{"formula": "WMo9", "sg": "P4/mmm", "xc": "r2SCAN", "a [angstrom]": 3.149, "unit-cell parameter c [angstrom]": 15.79, "mass per unit volume [g cm⁻³]": 11.11, "nearest-neighbor distance averaged over all atoms [angstrom]": 2.729, "separation of the closest pair of atoms [angstrom]": 2.728}
{"formula": "Ge3Se2Te", "sg": "P3m1", "xc": "r2SCAN+rVV10", "a [angstrom]": 4.003, "unit-cell parameter c [angstrom]": 10.56}